Calculated properties

HSE06 + transition-state theory with a kT/h prefactor run on dangling bond on a germanium atom with two Ge and one O nearest neighbors, in the vicinity of the HfO2/Ge(001) interface, 0.4 Å into the Ge from interface 2, the lower (001) face of Ge against HfO2, total charge 0, reaction: Ge-H → bare Ge + H on a nearby anion (remark: one path at one site in one model; not checked against measurements) finished: log10 of the zero-point-corrected reverse rate per second (at 125 °C) = 1.2, log10 of the zero-point-corrected reverse rate per second (at 400 °C) = 6.2
HISS + transition-state theory with a kT/h prefactor run on a Si dangling bond (backed by three O) near the interface of SiO2 on Si(001) (model 2), 2.6 Å into the amorphous SiO2 from interface 1, total charge 0, reaction: Si• + H2O → Si-OH + H (remark: one path at one site in one model; the bonds that change differ from those named; the products have a lower arrangement; not checked against measurements) finished: log10 of the zero-point-corrected reverse rate per second (at 125 °C) = -2.7, log10 of the zero-point-corrected reverse rate per second (at 400 °C) = 3.9
r²SCAN + transition-state theory with a kT/h prefactor run on N vacancy in the interfacial region of pseudomorphic Al0.25Ga0.75N on GaN(0001), 6.2 Å into the GaN from interface 2, the N face, (000-1), of GaN against Al0.25Ga0.75N, total charge +1, reaction: the N vacancy + H2 → 2 H on its cations (remark: one path at one site in one model; not checked against measurements) finished: log10 of the zero-point-corrected reverse rate per second (at 125 °C) = -11.0, log10 of the zero-point-corrected reverse rate per second (at 400 °C) = -1.0
r²SCAN+rVV10 + transition-state theory with a kT/h prefactor run on •As(Ga2As) dangling bond near the Al2O3/GaAs(001) interface with As termination, 1.2 Å into the GaAs from interface 1, the upper As-terminated (001) face of GaAs against Al2O3, total charge 0, reaction: As• + HF → As-F + H (remark: one path at one site in one model; the released atom ends up bonded, not free; an end point may not be fully relaxed; more than one step, with one saddle converged; not checked against measurements) finished: log10 of the zero-point-corrected reverse rate per second (at 125 °C) = 1.9, log10 of the zero-point-corrected reverse rate per second (at 400 °C) = 6.6
r²SCAN + transition-state theory with a kT/h prefactor run on O vacancy near the interface of orthorhombic HfO2(100) on amorphous SiO2, 5.0 Å into the amorphous SiO2 from interface 1, total charge 0, reaction: Si-Si + a free H atom → Si• + H-Si, or a bridge of H (remark: one path at one site in one model; an end point may not be fully relaxed; may include a change elsewhere in the stack; not checked against measurements) finished: log10 of the zero-point-corrected reverse rate per second (at 125 °C) = -2.7, log10 of the zero-point-corrected reverse rate per second (at 400 °C) = 3.9
RPBE + transition-state theory with a kT/h prefactor run on C dangling bond (backed by three Si, a C adatom over a second-layer C) near the interface of SiO2 on the polar faces of 4H-SiC (model 2), 0.5 Å into the amorphous SiO2 from interface 1, the Si face, (0001), of 4H-SiC against SiO2, total charge 0, reaction: C• + H2 → C-H + H (remark: one path at one site in one model; the released atom ends up bonded, not free; the same calculation in HSE06 missed its lab check) finished: log10 of the zero-point-corrected reverse rate per second (at 125 °C) = -17.1, log10 of the zero-point-corrected reverse rate per second (at 400 °C) = -4.6
HISS + transition-state theory with a kT/h prefactor run on V_O defect in the interface region of a-Y2O3 on a-SiO2, 0.7 Å into the amorphous Y2O3 from interface 1, total charge 0, reaction: the O vacancy + H2 → 2 H on its cations (remark: one path at one site in one model; the H2 is bound to the site; not checked against measurements) finished: log10 of the zero-point-corrected reverse rate per second (at 125 °C) = -5.6, log10 of the zero-point-corrected reverse rate per second (at 400 °C) = 2.2
HSE06 + transition-state theory with a kT/h prefactor run on dangling bond on a silicon atom with two Si and one O nearest neighbors, in the vicinity of the Al2O3/Si(001) interface, 0.6 Å into the Si from interface 1, the upper (001) face of Si against Al2O3, total charge 0, reaction: Si-H + NH3 → Si-NH2 + H2 (remark: one path at one site in one model; the bonds that change differ from those named; the products have a lower arrangement; not checked against measurements) finished: log10 of the zero-point-corrected reverse rate per second (at 125 °C) = 6.1, log10 of the zero-point-corrected reverse rate per second (at 400 °C) = 9.1
r²SCAN + transition-state theory with a kT/h prefactor run on V_N defect in the interface region of Al2O3 on GaN(0001), 6.1 Å into the GaN from interface 2, the N face, (000-1), of GaN against Al2O3, total charge +2, reaction: H in the N vacancy → the vacancy + H on a nearby anion (remark: one path at one site in one model; the products have a lower arrangement; not checked against measurements) finished: log10 of the zero-point-corrected reverse rate per second (at 125 °C) = 3.8, log10 of the zero-point-corrected reverse rate per second (at 400 °C) = 7.7
HSE06+D3(BJ) + transition-state theory with a kT/h prefactor run on onefold-coordinated O atom bonded to a single Hf near the interface of amorphous HfO2 on monolayer WSe2, 1.2 Å into the amorphous HfO2 from interface 1, total charge 0, reaction: O-H → bare O + H on a nearby anion (remark: one path at one site in one model; the atom ends bonded to another, not bare; not checked against measurements) finished: log10 of the zero-point-corrected reverse rate per second (at 125 °C) = 7.3, log10 of the zero-point-corrected reverse rate per second (at 400 °C) = 9.9
HISS + transition-state theory with a kT/h prefactor run on O vacancy near the interface of an amorphous SiO2 layer on a MoS2 monolayer, 4.5 Å into the amorphous SiO2 from interface 1, total charge +1, reaction: Si-H-Si → Si-Si + H on a nearby anion (remark: one path at one site in one model; the products have a lower arrangement; not checked against measurements) finished: log10 of the zero-point-corrected reverse rate per second (at 125 °C) = -7.1, log10 of the zero-point-corrected reverse rate per second (at 400 °C) = 1.3
HSE06 + transition-state theory with a kT/h prefactor run on a Ge dangling bond (backed by three Ge) near the interface of GeO2 on Ge(001), 1.5 Å into the Ge from interface 2, total charge 0, reaction: Ge-H + HF → Ge-F + H2 (remark: one path at one site in one model; not checked against measurements) finished: log10 of the zero-point-corrected reverse rate per second (at 125 °C) = -7.8, log10 of the zero-point-corrected reverse rate per second (at 400 °C) = 0.9
LC-ωPBE + transition-state theory with a kT/h prefactor run on threefold-coordinated Si atom with one dangling bond and three N neighbours, near the interface between Si3N4 and the polar faces of Al0.25Ga0.75N, 5.1 Å into the amorphous Si3N4 from interface 2, the N face, (000-1), of Al0.25Ga0.75N against Si3N4, total charge 0, reaction: Si• + NH3 → Si-NH2 + H (remark: one path at one site in one model; the bonds that change differ from those named; an end point may not be fully relaxed; not checked against measurements) finished: log10 of the zero-point-corrected reverse rate per second (at 125 °C) = 6.8, log10 of the zero-point-corrected reverse rate per second (at 400 °C) = 9.5
HSE06 + transition-state theory with a kT/h prefactor run on As DB (AsGaIn back-bonded) near Al2O3/In0.5Ga0.5As(001) with As termination, 1.4 Å into the In0.5Ga0.5As from interface 2, the lower As-terminated (001) face of In0.5Ga0.5As against Al2O3, total charge 0, reaction: As-H → H in one of that atom's back bonds (remark: one path at one site in one model; the bonds that change differ from those named; not checked against measurements) finished: log10 of the zero-point-corrected reverse rate per second (at 125 °C) = -5.0, log10 of the zero-point-corrected reverse rate per second (at 400 °C) = 2.6
r²SCAN+rVV10 + transition-state theory with a kT/h prefactor run on unsaturated bond on a Si atom bonded to three O atoms, close to the interface of SiO2 on Si0.5Ge0.5(001) strained to match Si, 3.6 Å into the amorphous SiO2 from interface 2, total charge 0, reaction: Si-H + HCl → Si-Cl + H2 (remark: one path at one site in one model; the products have a lower arrangement; not checked against measurements) finished: log10 of the zero-point-corrected reverse rate per second (at 125 °C) = -13.2, log10 of the zero-point-corrected reverse rate per second (at 400 °C) = -2.3
HSE06 + transition-state theory with a kT/h prefactor run on near-interface indium dangling bond (backed by two phosphorus atoms and one oxygen atom) in a stack of Al2O3 on indium-terminated InP(001), 0.4 Å into the InP from interface 2, the lower cation-terminated (001) face of InP against Al2O3, total charge +1, reaction: In-H + H on an anion → bare In + H2 (remark: one path at one site in one model; the atom ends bonded to another, not bare; not checked against measurements) finished: log10 of the zero-point-corrected reverse rate per second (at 125 °C) = 8.6, log10 of the zero-point-corrected reverse rate per second (at 400 °C) = 10.6
LC-ωPBE + transition-state theory with a kT/h prefactor run on N dangling bond (backed by two Si) near the interface of Si2N2O on Si(001), 4.7 Å into the amorphous Si2N2O from interface 2, total charge 0, reaction: N• + H2 → N-H + H (remark: one path at one site in one model; the released atom ends up bonded, not free; r2SCAN's zero-point terms may not suit the hybrids; not checked against measurements) finished: log10 of the zero-point-corrected reverse rate per second (at 125 °C) = -0.2, log10 of the zero-point-corrected reverse rate per second (at 400 °C) = 5.4
r²SCAN + transition-state theory with a kT/h prefactor run on vacant N site near the interface of SiO2 on both polar faces of GaN, 3.9 Å into the GaN from interface 1, the Ga face, (0001), of GaN against SiO2, total charge +1, reaction: the N vacancy + H2 → 2 H on its cations (remark: one path at one site in one model; the H2 is bound to the site; the products have a lower arrangement; not checked against measurements) finished: log10 of the zero-point-corrected reverse rate per second (at 125 °C) = -11.2, log10 of the zero-point-corrected reverse rate per second (at 400 °C) = -1.1
r²SCAN + transition-state theory with a kT/h prefactor run on Si dangling bond back-bonded to two O and one Ge near the SiO2/Ge(001) interface, 1.1 Å into the amorphous SiO2 from interface 2, total charge 0, reaction: Si• + NH3 → Si-NH2 + H (remark: one path at one site in one model; the bonds that change differ from those named; the released atom ends up bonded, not free; the products have a lower arrangement; not checked against measurements) finished: log10 of the zero-point-corrected reverse rate per second (at 125 °C) = 9.6, log10 of the zero-point-corrected reverse rate per second (at 400 °C) = 11.2